Computed values

At the DFT (r2SCAN) level, Cl on C's site next to N on C's site in 4H-SiC [P63mc] (in its lowest form at each charge) (remark: not checked against measurements) shows a transition level ε(2+/1+) measured from the VBM of 1.74 eV, a linear pressure coefficient of ε(+2/+1) − E_VBM of 4 meV/GPa and a d[EC − ε(+2/+1)]/dP of -2 meV/GPa.

According to DD-r2SCAN, F on O's site next to Li on Zn's site in InGaZnO4 [P2/m] (with its cations ordered, on the O site with 3 In + 1 Zn neighbours at a mean 2.12 Å, net spin 1 μB at charge +1 and 0 μB at charge 0, in a metastable form at charge +1) has a transition level ε(1+/0) measured from the VBM of 0.83 eV and a donor ionization energy (1+/0) of 3.25 eV.

At the hybrid DFT (HSE06) level, a Li_Ga center in monoclinic ordered Ga0.125Al0.875N [No. 8] (ordered alloy) (remark: a charge may not be stable; the host's gap may be too narrow) shows a transition level ε(3+/1+) measured from the VBM of 0.01 eV and a transition level ε(3+/1+) measured down from the CBM of 5.21 eV.

According to DFT (r2SCAN), Al on Zr's site next to interstitial H in HfZrO4 [Pc] (net spin 1 μB at charge -1 and 0 μB at charge -2, in a metastable form at charge -2) (remark: one charge is never the lowest (negative U); one charge would lose its carrier to a band; the host itself traps this carrier about as well; this method missed its lab check) has a transition level ε(1-/2-) measured from the VBM of 4.65 eV and a transition level ε(1-/2-) measured down from the CBM of -0.18 eV.

According to DD-r2SCAN, Lu_Hf–F_O in monoclinic HfO2 (lowest-energy structure taken separately for each charge) (remark: not checked against measurements) has an acceptor ionization energy (0/1-) of 6.20 eV, a linear pressure coefficient of ε(0/-1) − E_VBM of 24 meV/GPa and a d[EC − ε(0/-1)]/dP of -16 meV/GPa.

According to hybrid DFT (HSE06), a Bi_S center in stibnite (Sb2S3) (Wyckoff 4c, CN = 3 (Sb), d_avg = 2.75 Å) (remark: spin-orbit coupling matters here, and is left out; a lower state may be missing; not checked against measurements) has a transition level ε(3+/1+) measured from the VBM of 0.69 eV, a transition level ε(3+/1+) measured down from the CBM of 1.15 eV, a transition level ε(1+/1-) measured from the VBM of 1.10 eV and a transition level ε(1+/1-) measured down from the CBM of 0.73 eV.

At the HISS level, C_Ge–C_Ge in Ge-I (total magnetization (μB): 1 for q = -1, 0 for q = -2) (remark: the spin is unsure; the pair isn't bound at some charges; this method missed its lab check) shows a transition level ε(1-/2-) measured from the VBM of 0.89 eV and a transition level ε(1-/2-) measured down from the CBM of 0.18 eV.

At the hybrid DFT (HSE06) level, C_Si–C_O in alpha-quartz SiO2 (lowest-energy structure taken separately for each charge) (remark: not checked against measurements) shows a transition level ε(2+/1+) measured from the VBM of 1.83 eV, a linear pressure coefficient of ε(+2/+1) − E_VBM of 30 meV/GPa and a d[EC − ε(+2/+1)]/dP of 75 meV/GPa.

At the HSE06 on r2SCAN geometries level, Ir interstitial in a-CaMgSi2O6 (averaged over the lowest-energy site in each cell) (remark: not checked against measurements; a learned potential made the glass) shows a transition level ε(3+/2+) measured from the VBM of 2.57 eV, a transition level ε(2+/1+) measured from the VBM of 2.72 eV, a transition level ε(1+/0) measured from the VBM of 3.41 eV and an acceptor ionization energy (0/1-) of 3.53 eV.

According to hybrid DFT (HSE06), N_O–C_O in sapphire (Al2O3) (lowest-energy structure taken separately for each charge) (remark: the spin is unsure; not checked against measurements) has a transition level ε(1+/0) measured from the VBM of 3.51 eV, a linear pressure coefficient of ε(+1/0) − E_VBM of -3 meV/GPa and a d[EC − ε(+1/0)]/dP of 54 meV/GPa.

At the DFT (r2SCAN) level, B_Si–Au_Si in diamond cubic Si [No. 227] (lowest-energy structure taken separately for each charge) (remark: the spin is unsure) shows a transition level ε(1+/0) measured from the VBM of 0.11 eV, a linear pressure coefficient of ε(+1/0) − E_VBM of -5 meV/GPa and a d[EC − ε(+1/0)]/dP of -12 meV/GPa.

According to hybrid DFT (HSE06), Ag on Ce's site in ceria (CeO2) (remark: less sure for a partly filled d or f shell; r2SCAN misplaces the host's 4f levels; the host's gap may be too narrow) has a transition level ε(4+/2+) measured from the VBM of 1.02 eV, a transition level ε(4+/2+) measured down from the CBM of 2.61 eV, a transition level ε(2+/1-) measured from the VBM of 1.54 eV, a transition level ε(2+/1-) measured down from the CBM of 2.09 eV, a transition level ε(1-/3-) measured from the VBM of 1.91 eV and a transition level ε(1-/3-) measured down from the CBM of 1.72 eV.

According to DD-RSH-CAM, a Mn_i center in monoclinic ordered In0.125Al0.875N [No. 8] (ordered alloy) (remark: a lower state may be missing; less sure for a partly filled d or f shell; this method missed its lab check) has a transition level ε(3+/2+) measured from the VBM of 0.35 eV and a transition level ε(3+/2+) measured down from the CBM of 4.86 eV.

At the r2SCAN with HSE06 band edges level, Nb on Zr's site in ZrO2 [Pca21] (remark: less sure for a partly filled d or f shell; a charge may not be stable; an unsure finite-size correction; the carriers may be the host's own; the host's gap may be too narrow; this method missed its lab check) shows a transition level ε(4-/5-) measured from the VBM of 5.29 eV and a transition level ε(4-/5-) measured down from the CBM of 0.21 eV.

According to HSE06 + a hydrogenic model with r2SCAN's band mass, Sn on Ga's site in GaAl3P4 [P-43m] (an ordered alloy) (remark: not converged with the cell's size; this method missed its lab check) has a transition level ε(1+/0) measured from the VBM of 2.16 eV and a donor ionization energy (1+/0) of 0.15 eV.

At the DFT (r2SCAN) level, Si_N–B_Si in beta-Si3N4 [No. 176] (N site in a shell of 3 Si, mean radius 1.73 Å, charge states +2 and +1 with net moments of 0 μB and 1 μB respectively) (remark: this method missed its lab check) shows a transition level ε(2+/1+) measured from the VBM of 0.85 eV and a transition level ε(2+/1+) measured down from the CBM of 4.14 eV.